First-principles data

Zr2Ti5NiSi8 (Pm), neutral O interstitial defect, relative to the pure elements, supercell of 32 atoms / vdW-DF-cx (remark: doubtful: it includes the strain energy of another functional's geometry) / defect formation energy -2.45 eV
TiOsRuSi (F-43m), Nb atom occupying a Ti lattice site, doped with 12.5% niobium / PBEsol / density of states within about 0.4 eV of the Fermi level 0.319 states/eV per atom
HfTi4C5 (I4/mmm), (110) surface, 8.7 Å film / PBEsol / surface energy 1.84 J/m2
Cr2AuSe4 (Fd-3m) / PBEsol / energy of formation -0.36 eV/atom
Hf2TaZr3GaBi2 (Amm2) / vdW-DF3-opt2 (remark: doubtful: it includes the strain energy of another functional's geometry) / energy of mixing from Hf3Zr3GaBi2 and Ta3Zr3GaBi2 in the P-62m structure -4.665 meV/atom
Cd2ZnSe3 (Imm2), Ga atom occupying a Cd lattice site, substitution level 1/10 / PET-MAD-S 1.6 (machine-learned potential) / substitution energy 0.51 eV
laurionite-type HPbOI (010), 10.4 Å thick film / r2SCAN / surface energy 0.27 J/m2
ZnIr2Te4 (I41/amd), In atom occupying a Zn lattice site, substitution level 1/4 / HSE06 (remark: doubtful: it includes the strain energy of another functional's geometry) / substitution energy 0.98 eV
CsZn4As3 (P4/mmm), Rb atom occupying a Cs lattice site, substitution level 1/4 / HSE06 / calculated widest gap near the Fermi level 0.636 eV / calculated gap between filled and empty levels 0.636 eV
TaSn2S2Se4 (C2/m) / HSE06+D3(BJ) / calculated band gap 0.00 eV
Co2PdNi2 (10-11) (R-3m), 6.6 Å thick film / r2SCAN / density of states within about 0.2 eV of the Fermi level 1.049 states/eV per atom / spin polarisation near the Fermi level -72.12 % / largest spin moment on one atom 2.069 μB
Cs2BiF6 (P-3m1) / LDA (remark: doubtful: the average over energy may be far from the value at the Fermi level itself, and can even change the other way) / density of states within about 0.2 eV of the Fermi level 0.569 states/eV per atom
BiAlTe3 (P21/m), (001) surface, 21.4 Å film / PBEsol / work function 4.12 eV
BaCaMn2O5 (P4/mmm), neutral Mn vacancy, 36-atom cell / PBEsol (remark: not the ground state) / density of states within about 0.4 eV of the Fermi level 0.224 states/eV per atom / spin polarisation near the Fermi level 60.81 % / net spin moment of the cell 25 μB / largest spin moment on one atom 3.259 μB
MgLaIr2Ge2 (10-10) (P-3m1), 11.2 Å thick film / PBEsol / work function 4.58 eV
CaCuO2 (P4/mmm), Ga atom occupying a Cu lattice site, substitution level 1/8 / PBEsol+DMFT / largest lasting moment of a d shell in the paramagnet 0.570 μB / largest instantaneous moment of a d shell 0.922 μB
Au6Ag15Zn10Ni2 (Cm), near configuration / r2SCAN+rVV10 / density of states within about 0.4 eV of the Fermi level 0.336 states/eV per atom
A15 V3Al, Fe atom occupying an Al lattice site, substitution level 1/8 / r2SCAN / lattice constant a 4.768 Å / mean distance from the doped site to its 12 nearest neighbours 2.621 Å / change in volume per atom -1.165 %
Au3Al2 (100) (Pnma), 17.9 Å thick film / BLYP / calculated band gap 0.00 eV
Mn2Ga2Se5 (P-3m1), 2D sheet, 1L / HSE06 (remark: not the ground state; doubtful: it includes the strain energy of another functional's geometry) / energy of formation -0.84 eV/atom
UWC2 (Pnma) / MACE-MPA-0 (machine-learned potential) / energy of formation -0.38 eV/atom
Hf2Zr2TaS10 (P-3m1), neutral O interstitial defect, supercell size: 45 atoms / HSE06+D3(BJ) / density of states within about 0.4 eV of the Fermi level 0.169 states/eV per atom
CrCoAl5 (P4/mmm) / PBEsol+SOC / density of states within about 0.4 eV of the Fermi level 0.477 states/eV per atom / largest spin moment on one atom 2.380 μB / largest orbital moment on one atom, in size 0.010 μB
CoAg3Cu2 (C2/m), (100) surface, 12.3 Å film / HSE06 (remark: doubtful: it includes the strain energy of another functional's geometry) / surface energy 1.07 J/m2
FrTl2Cl3 (100) (I4/mmm), 7.0 Å thick film / r2SCAN+SOC / electron affinity 2.74 eV
Cu2HgSnTe4 (I-42m), Cr atom occupying a Hg lattice site, substitution level 1/4 / r2SCAN / lattice constant a 6.233 Å / lattice constant c 12.35 Å / mean distance from the doped site to its 4 nearest neighbours 2.726 Å / change in volume per atom -0.977 %
TaRhCu4 (F-43m) / r2SCAN+rVV10 / density of states within about 0.4 eV of the Fermi level 0.378 states/eV per atom
La2Ni3PtGe4 (C222) / r2SCAN / lattice constant a 5.965 Å / lattice constant b 5.974 Å / lattice constant c 9.876 Å
Sr4Mg4GaSiSn2 (Pm) / PBEsol / density of states within about 0.4 eV of the Fermi level 0.301 states/eV per atom
Ag6ZrSnSe8 (Amm2) / r2SCAN / density 5.658 g/cm³ / mean distance to the nearest neighbour 2.579 Å / lattice constant a 8.500 Å / lattice constant b 8.541 Å / lattice constant c 12.04 Å / mean distance from Sn to its 4 nearest neighbours 2.564 Å
palladium(II) hexafluoropalladate(IV) (R-3c), neutral vacancy on the Pd sublattice, supercell size: 32 atoms / r2SCAN / mean outward shift of the defect site's first shell of neighbours 0.224 Å / largest shift of a host atom 0.237 Å
FeSb4 (C2221) / r2SCAN / calculated widest gap near the Fermi level 0.451 eV / calculated gap between filled and empty levels 0.451 eV